Calculated properties

Crystal, Symmetry, Theory, Remark, Heat of formation [eV/atom]
BeCu2ZrS4, Ama2, HSE06 hybrid DFT, -, -1.01
BaFeSb2O6, R3, vdW-DF-C09, doubtful: it relaxed to a cell whose proportions differ from the given one's by over 8%, -1.67
K2ScTlCl6, R3, DFT (PBEsol), -, -1.90
Pd4Co4Si3Ge, I4mm, HSE06 hybrid DFT, "doubtful: a missing or small moment may come from starting with too little spin, or none", -0.36
AuCu4Ni2, P-1, r2SCAN meta-GGA, -, 0.04
Ag3In2, Fddd, r2SCAN meta-GGA, -, 0.03
Ti2CoNiSi4, Pm, HSE06 hybrid DFT, -, -0.54
AmP (americium phosphide), R-3m, r2SCAN meta-GGA, not the ground state, -1.33
Co2PtAl3, P4/mmm, SevenNet-l3i5 (machine-learned potential), -, -0.75
CaAg2GeS3Se, P21, optB88-vdW, doubtful: it includes the strain energy of another functional's geometry, -0.81
Co3Au3In2, Pm, MACE-MPA-0 (machine-learned potential), -, 0.15
Ti7Ru, I4/mmm, MACE-MPA-0 (machine-learned potential), -, -0.13
ZrCo5, F-43m, DFT (PBEsol), -, -0.15
AlGeTaO6, P42nm, DFT (PBEsol), -, -2.58
InGaMgO4, R3m, r²SCAN-L, doubtful: it includes the strain energy of another functional's geometry, -2.19
YSb2, P4/nmm, HSE06 hybrid DFT, -, -0.79
MgIrLi2, I4/mmm, SG4, -, 0.00
In2SnC, P63/mmc, DFT-LDA, doubtful: it includes the strain energy of another functional's geometry, 0.64
Au2PbGa2, P63/mmc, HSE06 hybrid DFT, -, -0.15
Ca2IrO4, P4/mmm, r2SCAN meta-GGA, "doubtful: a missing or small moment may come from starting with too little spin, or none", -2.04
PbZn5Te6, P3m1, r2SCAN meta-GGA, -, -0.50
TaW2Sn, Ama2, SCAN, doubtful: it includes the strain energy of another functional's geometry, 0.17
Ag3AsS3Te, R3m, MACE-MPA-0 (machine-learned potential), -, 0.05
TiWAl6, C2/m, PET-OMat-S (machine-learned potential), -, -0.29